DFT results

When MgS in No. 186 is calculated with DFT-HSE06, the computed E_g^dir is 4.450 eV.